Computed values

| Compound | Symmetry | Functional | Remark | Net magnetic moment [μB per atom] |
|---|---|---|---|---|
| Pd$_{8}$As$_{2}$Te | C2/m | DFT-r2SCAN | - | 0.00 |
| WSi$_{15}$C$_{16}$ | Cm | DFT-r2SCAN | - | 0.00 |
| Li$_{2}$HfTeO$_{6}$ | R3 | DFT-r2SCAN | - | 0.00 |
| Mg3Ag4In | R-3m | r²SCAN+rVV10 | - | 0.00 |
| BaGa12O19 | P63mc | DFT-r2SCAN | - | 0.00 |
| Sr$_{5}$Sn$_{2}$As$_{6}$ | Pbam | DFT-r2SCAN | - | 0.00 |
| CdI2-type manganese iodide | - | optB86b-vdW | - | 0.00 |
| Be15GaSi16As32 | I-4 | r²SCANh | - | 0.00 |
| CaNb$_{3}$O$_{6}$ | Immm | r²SCAN+rVV10 | - | 0.00 |
| BeGeSb$_{2}$ | I-42d | r²SCAN+rVV10 | - | 0.00 |
| filled skutterudite LaRu$_{4}$Sb$_{12}$ | - | DFT-r2SCAN | - | 0.00 |
| Dy2InSe | Cmcm | DFT-r2SCAN | 4f moments left out | 0.00 |
| ZnAs$_{2}$ (zinc diarsenide) | P4$_{3}$2$_{1}$2 | DFT-HSE06 | - | 0.00 |
| Zr$_{3}$Tc$_{2}$In | P-3m1 | r²SCAN+rVV10 | - | 0.00 |
| HgGe$_{2}$O$_{5}$ | P-1 | DFT-r2SCAN | - | 0.00 |
| GaAl$_{2}$N$_{3}$ | Cm | HSE06+D3 | - | 0.00 |